First-principles data

LAK on r²SCAN geometries gives an In atom (neighbours O at 2.04, 2.08, 2.17, 2.17 and 2.32 Å; nearest metal In at 3.15 Å; 4.93 Å from the defect) at an O vacancy (charge +1; the missing O was bonded to 1 In, 1 Ga and 2 Zn; nearest metals Zn at 1.9 Å, Ga at 2.0 Å, In at 2.5 Å, Zn at 2.9 Å and Ga at 3.7 Å) in amorphous InGaZnO$_4$ generated with a cooling rate of 3 K/ps (remark: a learned potential made the glass; this form is never the stable one in HSE06) an atomic s spin population ρ$_s$ in the PAW sphere of 0.004 electrons, a p-orbital spin population in the atom's PAW sphere of 0.003 electrons and a spin-up minus spin-down d occupation in the atom's PAW sphere of 0.001 electrons.
HSE06 on r²SCAN geometries gives a Ga atom (neighbours O at 1.85, 1.88, 1.91, 1.97 and 2.02 Å; nearest metal Ga at 2.84 Å; 5.26 Å from the defect) at an O vacancy (charge +1; the missing O was bonded to 3 Ga; nearest metals Ga at 1.8 Å, Ga at 2.1 Å, Ga at 3.0 Å, Ga at 3.2 Å and Ga at 3.3 Å) in Ga$_2$O$_3$ in the amorphous state (remark: a learned potential made the glass; this form is never the stable one in HSE06) an atomic s spin population ρ$_s$ in the PAW sphere of 0.001 electrons, a p-orbital spin population in the atom's PAW sphere of 0.002 electrons and a spin-up minus spin-down d occupation in the atom's PAW sphere of 0.001 electrons.
r²SCAN predicts that a Ga atom (neighbours O at 1.81, 1.82 and 1.87 Å; nearest metal Ga at 2.74 Å; 1.84 Å from the defect) at an O vacancy (charge +1; the missing O was bonded to 3 Ga; nearest metals Ga at 1.8 Å, Ga at 2.2 Å, Ga at 2.4 Å, Ga at 3.4 Å and Ga at 3.5 Å) in amorphous ternary oxide containing indium and gallium in a mole ratio of 1 to 5 (remark: a learned potential made the glass; this form is never the stable one in HSE06) has an atomic s spin population ρ$_s$ in the PAW sphere of 0.037 electrons, a p-orbital spin population in the atom's PAW sphere of 0.069 electrons and a spin-up minus spin-down d occupation in the atom's PAW sphere of 0.020 electrons.
HSE06 on r²SCAN geometries gives a Ga atom (neighbours O at 1.82, 1.92 and 1.96 Å; nearest metal Zn at 3.07 Å; 1.81 Å from the defect) with the most spin in its sphere at an O vacancy holding one H (charge 0; as H on metal; the missing O was bonded to 1 In, 1 Ga and 1 Zn; nearest metals Zn at 1.8 Å, Ga at 1.8 Å, In at 2.5 Å, Ga at 3.1 Å and Zn at 3.2 Å) in amorphous multicomponent oxide with In, Ga and Zn cations in a mole ratio of 1:3:2 (remark: a learned potential made the glass; this form is never the stable one in HSE06) an atomic s spin population ρ$_s$ in the PAW sphere of 0.148 electrons, a p-orbital spin population in the atom's PAW sphere of 0.114 electrons and a spin-up minus spin-down d occupation in the atom's PAW sphere of 0.008 electrons.